Calculated properties

## YIrZn in Cmcm, neutral Zn antisite on the Ir site, 36-site supercell, all Δμ = 0 relative to the elemental phases
OFR2 results
remark: doubtful: it includes the strain energy of another functional's geometry
E_form: 0.82 eV

## RbSnCl2I(001) surface in P21/m, 8.2 Å thick layer
LDA results
remark: doubtful: the cell's symmetry or starting geometry may have kept it from a lower structure
ionization potential (IP): 5.42 eV

## CaGa4O7 in C2/c
HSE06 results
remark: doubtful: it includes the strain energy of another functional's geometry
heat of formation: -2.19 eV per atom

## Y2Sc4Sn3O2(101) surface in I4/mmm, 4.3 Å thick layer
r2SCAN+D3(BJ) results
surface energy σ: 1.36 J/m^2

## Ba2LaTaO6 in R-3, Lu at the Ba position, 1 of 8 replaced
vdW-DF-cx results
remark: doubtful: it includes the strain energy of another functional's geometry
substitution energy: 1.78 eV

## Hf2CSn(11-20) surface in R3m, 6.6 Å thick layer
PBEsol results
N(E) within ~0.2 eV of E_F: 0.753 states/eV per atom

## CuCrO2 (cuprous chromite) in Cmcm, neutral Cu vacancy, 32-site supercell, all Δμ = 0 relative to the elemental phases
r²SCAN results
remark: doubtful
E_form: 1.27 eV

## NiS2, (100) film, about 9 Å thick
HISS results
N(E) within ~0.2 eV of E_F: 0.432 states/eV per atom